Ti3MoCo2Ge3 (Amm2, No. 38) by r2SCAN → heat of formation -0.5 eV atom⁻¹
WO3 (P-421m) by r2SCAN → a-axis length 7.595 Å, lattice parameter c 3.888 Å
Cu2FeAlO4 (P-3m1), (11-20) surface, 7.0 Å film by BEEF-vdW → largest on-site spin moment 3.905 μ_B
Ni6SiS2 (I4mm), neutral B interstitial, 36-atom cell, from the pure elements by PBEsol → energy of formation 0.4 eV
Rb2SnZn2Te4 (C2/m, No. 12), (0 1 0) surface, 8.9 Å film by PBEsol → conduction band minimum below the vacuum level 3.0 eV
9R-BaGeO3 (R-3m, No. 166) by HSE06 → computed band gap 3.8 eV
Cs2LiCoC6N6 (Fm-3m, No. 225), neutral vacancy on the carbon sublattice (V_C), 32-atom cell, from the pure elements by TM (remark: doubtful: it includes the strain energy of another functional's geometry) → energy of formation 2.7 eV
CePdP (P63/mmc, No. 194) by PBEsol → DOS within ~0.4 eV of EF 2.883 states/eV per atom, largest on-site spin moment 0.742 μ_B
Sn4Bi2P (R-3m, No. 166) by vdW-DF-cx → heat of formation 0.0 eV atom⁻¹
HfTiMoNi (P4mm), neutral Ni vacancy, 32-atom cell, from the pure elements by PBEsol → energy of formation 2.0 eV
RbY2TlS4 (P-6m2) by MACE-MPA-0 (machine-learned potential) → shear modulus (VRH average) 23.25 GPa, Hill Young's modulus EH 58.70 GPa, single-crystal elastic constant C11 76.94 GPa, single-crystal elastic constant C12 24.94 GPa, single-crystal elastic constant C13 22.94 GPa, single-crystal elastic constant C33 75.02 GPa
Ta2CrFe (Fm-3m, No. 225), neutral vacancy on the tantalum sublattice (V_Ta), 32-atom cell by mTASK → DOS within ~0.4 eV of EF 0.723 states/eV per atom, spin polarisation near the Fermi level -24.75 %, largest on-site spin moment 2.543 μ_B
CrPt5 (P4/mmm, No. 123), (1 0 1) surface, 10.6 Å film by r2SCAN+rVV10 → DOS within ~0.2 eV of EF 1.133 states/eV per atom, spin polarisation near the Fermi level 28.71 %, largest on-site spin moment 3.313 μ_B
YIr4Ge6 (I-42m, No. 121) by HSE06 → computed band gap 0.0 eV
Ru2PtNiAl4 (P4mm), (110) surface, 6.4 Å film by r2SCAN → mean nearest-neighbor separation 2.504 Å, slab thickness between the outermost nuclei 4.467 Å, separation of the closest pair of atoms 2.370 Å
Sc2S3 (Fddd, No. 70) by GAM → computed band gap 1.3 eV [expt.: band gap 2.8 eV]
La2PdAl6 (P-3m1, No. 164), (10-10) surface, 21.0 Å film by HISS → E_vac − EF 3.1 eV
AuSn2 (C2/c, No. 15), (0 0 1) surface, 10.7 Å film by PBEsol (remark: doubtful) → surface energy γ 0.6 J/m2
Ca9In3N2 (P-3m1, No. 164) by v2-sregTM → DOS within ~0.4 eV of EF 0.731 states/eV per atom
chalcopyrite ZnSiAs2 (I-42d, No. 122), copper at the silicon position (Cu_Si), 1 in 10 by r2SCAN → a-axis length 5.567 Å, lattice parameter c 11.06 Å, average of the 4 shortest interatomic distances from the doping site 2.351 Å, change in cell volume per atom -0.217 %
HfTaCN (P3m1), (11-20) surface, 4.6 Å film by PBEsol → E_vac − EF 3.9 eV
ordered Cd0.25Zn0.75S0.5Se0.5 (R3m, No. 160), neutral vacancy on the selenium sublattice (V_Se) (next to 1 Cd and 3 Zn), 32-atom cell, from the pure elements by HSE06 (remark: doubtful: it includes the strain energy of another functional's geometry) → energy of formation 3.6 eV
W3Se2Te4 (P3m1, No. 156) by HSE06 → computed max. energy gap near EF 0.602 eV, computed ε(lowest unoccupied) − ε(highest occupied) 0.602 eV
Nb3Mo2 (I4/mmm, No. 139) by r2SCAN-L → DOS within ~0.4 eV of EF 0.852 states/eV per atom